Calculated properties

| compound | space group | system | theory | remark | result |
|---|---|---|---|---|---|
| ZrC | Fm$\bar{3}$m, No. 225 | (1 1 1) facet, 16.3 Å slab, relaxed (1×1) cell, cleaved between planes 1.36 Å apart, Zr- and C-terminated faces, C atom 1.06 Å below the topmost atom of the C-terminated face | r²SCAN | may depend on the slab's thickness; r2SCAN probably overstates the clean faces' magnetism; the clean faces are a reconstruction, which may need heat to form | outward displacement from the bulk site -1.85 Å; lateral displacement from the bulk site 0.94 Å; Bader charge -1.29 e; shortest C-C distance 1.333 Å; atomic magnetic moment 0.02 μB |
| TiO$_{2}$ | I4$_{1}$/amd, No. 141 | (1 0 1) facet, anatase structure, 17.6 Å slab, relaxed in the 1×1 cell, cut between atomic planes 1.18 Å apart, with O outermost on both sides, for the Ti atom 1.42 Å below the outermost atom | r²SCAN | may depend on the slab's thickness | outward displacement from the bulk site 0.17 Å; lateral displacement from the bulk site 0.12 Å; Bader charge 2.33 e; shortest Ti-O distance 1.848 Å |
| MoSi$_{2}$ | - | step along [1-10] on the (110) surface, C11b, vicinal (3 3 $\bar{2}$), L$_{terrace}$ = 11.7 Å, single-height unreconstructed step, PBEsol ground-state termination at intermediate chemical potentials, minimum coordination 5 on Si, Δn(Si) = +1 per period relative to crystal and terraces, mean for Si atoms having 8 neighbours inside 3.13 Å | GGA-PBEsol | - | outward displacement from the bulk site (normal to the vicinal surface) -0.01 Å; mean change in its bond lengths from the bulk -0.1 % |
| TiSi | Pnma | (110) surface, FeB-type structure, axes b < c < a, 15.9 Å slab, relaxed in the 1×1 cell, cut between atomic planes 0.47 Å apart, with Ti outermost on both sides, for the Si atom 0.29 Å below the outermost atom | r²SCAN | - | outward displacement from the bulk site 0.13 Å; lateral displacement from the bulk site 0.07 Å; Bader charge -1.15 e; shortest Si-Si distance 2.359 Å |